Computed values

| Formula | Case | Method | Remark | CTL (+2/+1) referenced to the valence band edge, cell volume changed hydrostatically by -1.5% [eV] | CTL (+2/+1) referenced to the valence band edge, cell volume changed hydrostatically by +1.5% [eV] | ε(+2/+1) − E_VBM at -2% biaxial (001) strain [eV] | ε(+2/+1) − E_VBM at +2% biaxial (001) strain [eV] | (+2/+1) charge transition level above the VBM at -1% strain under uniaxial stress along [100], most favorable defect orientation [eV] | (+2/+1) charge transition level above the VBM at +1% strain under uniaxial stress along [100], most favorable defect orientation [eV] |
|---|---|---|---|---|---|---|---|---|---|
| 4H-silicon carbide | pair made of a hydrogen interstitial and a vanadium-for-silicon substitution, lowest-energy configuration for each charge state | HSE06 | not checked against measurements | 0.675 | 0.649 | 0.667 | 0.491 | 0.610 | 0.607 |